Within r²SCAN, vacancy-mediated migration of Li in niobium nitride (space group P-6m2) (replacing niobium, with a niobium-site vacancy as its partner) is found to have a Bader charge of Li in the lowest-energy configuration of 0.88 e, a magnetic moment of Li in the lowest-energy state of 0 μB, a relaxation volume Ω_rel of the lowest-energy state of -7.7 Å^3, a shortest Li-N distance in the lowest-energy state of 2.17 Å and a shortest Li-Nb distance in the lowest-energy state of 2.74 Å.
Within harmonic transition-state theory on RPBE//rev-vdW-DF2, the reaction Ta(NH3)Cp(CO)2* → TaCp(CO)2* + NH3* on N-terminated ε-TaN(10-11) (remark: a bond is so stretched that an adsorbate may be little more than its pieces; a pose with a barely broken bond is lower; further bonds break past the saddle) is found to have a log10 kf(200 °C) in s⁻¹ of 8.8, a log10 kf(300 °C) in s⁻¹ of 9.6 and a log10 kf(400 °C) in s⁻¹ of 10.2.
A H–H defect pair (H_i–H_i) in CuAu-I ordered InGaAs2 (In and Ga in alternate (001) planes (the real alloy is mostly random), charge 0, Cs symmetry, local vibrational mode: the 3rd highest of 4, mainly a rattling of the whole H2 molecule) was studied in r²SCAN, where its harmonic vibrational frequency equals 615 cm^-1, its harmonic frequency calculated in the 64-atom host supercell with one k-point equals 645 cm^-1 and its harmonic vibrational frequency of the doubly deuterated defect (both H → D) equals 438 cm^-1.
Within HSE06, a Fe–H defect pair (Fe_Ga–H_i) in beta-gallium(III) oxide (space group C2/m) (charge 0, spin 2, on the Ga site with 6 O at a mean 2.00 Å, about C1 symmetry, nucleus: O with 3 Ga at 1.85 to 2.08 Å and 1 Fe at 2.07 Å, 2.07 Å from the atom with the most spin) is found to have a ¹⁷O A-tensor eigenvalue of smallest magnitude of -7.53 MHz, an intermediate-magnitude principal value of the ¹⁷O hyperfine tensor of -7.80 MHz, a largest-magnitude principal value of the ¹⁷O hyperfine tensor of -12.9 MHz and a core-polarisation term of the isotropic ¹⁷O HFCC of 1.23 MHz.